Computed values

monoclinic hafnium oxide, In atom occupying a Hf lattice site neighboring a Ti atom occupying a Hf lattice site, charge 0, spin 1/2, about C1 symmetry, nucleus: O with 1 Ti at 1.89 Å and 2 Hf at 2.15 to 2.19 Å, 2.59 Å from the atom with the most spin by PBEsol on HSE06 geometries (remark: a lower, rearranged state exists) → ¹⁷O isotropic hyperfine coupling constant -9.78 MHz, electron–nuclear dipolar coupling constant T for ¹⁷O (A∥ = A_iso + 2T) -17.0 MHz, ¹⁷O quadrupole coupling constant -1.81 MHz, spin-up minus spin-down electron count in the atom's Voronoi cell 0.111 electrons
corundum (alumina), La atom occupying an Al lattice site neighboring a Zr atom occupying an Al lattice site, charge 0, spin 1/2, about C3 symmetry, nucleus: O with 4 Al at 1.85 to 1.99 Å, 3.47 Å from the atom with the most spin, mean of 3 alike by DFT-HSE06 → ¹⁷O isotropic hyperfine coupling constant -1.49 MHz, electron–nuclear dipolar coupling constant T for ¹⁷O (A∥ = A_iso + 2T) -0.41 MHz, ¹⁷O quadrupole coupling constant 2.24 MHz, asymmetry of the EFG tensor 0.47, spin-up minus spin-down electron count in the atom's Voronoi cell 0.006 electrons, site-projected net spin of p character (PAW sphere) 0.001 electrons